DFT results

Formula & Space group & Method & Result \\
\hline
monoclinic NaAgBi$_{2}$S$_{4}$ & C2, monoclinic & PBEsol, harmonic & upper edge of the PBEsol phonon spectrum 265 cm^-1; PBEsol minimum phonon frequency ω$_{min}$ (negative if imaginary, otherwise set to 0) 0 cm^-1; lowest non-acoustic phonon frequency at Γ using the PBEsol functional (negative values denote imaginary modes) 34 cm^-1; mean vibration frequency ⟨ω⟩ of silver atoms with the PBEsol functional 70 cm^-1; PBEsol rms displacement of Ag along one axis at 298 K 0.133 Å; PBEsol rms displacement of Ag along one axis at 0 K 0.0494 Å \\
tetragonal PrAuSb$_{2}$ & P4/nmm, tetragonal & PBEsol, harmonic & upper edge of the PBEsol phonon spectrum 162 cm^-1; PBEsol minimum phonon frequency ω$_{min}$ (negative if imaginary, otherwise set to 0) 0 cm^-1; lowest non-acoustic phonon frequency at Γ using the PBEsol functional (negative values denote imaginary modes) 41 cm^-1; mean vibration frequency ⟨ω⟩ of antimony atoms with the PBEsol functional 107 cm^-1; PBEsol rms displacement of Sb along one axis at 298 K 0.097 Å; PBEsol rms displacement of Sb along one axis at 0 K 0.039 Å \\
ErIrSn & P-62m & PBEsol, harmonic & upper edge of the PBEsol phonon spectrum 200 cm^-1; PBEsol minimum phonon frequency ω$_{min}$ (negative if imaginary, otherwise set to 0) 0 cm^-1; lowest non-acoustic phonon frequency at Γ using the PBEsol functional (negative values denote imaginary modes) 84 cm^-1; mean vibration frequency ⟨ω⟩ of tin atoms with the PBEsol functional 143 cm^-1; PBEsol rms displacement of Sn along one axis at 298 K 0.073 Å; PBEsol rms displacement of Sn along one axis at 0 K 0.0338 Å \\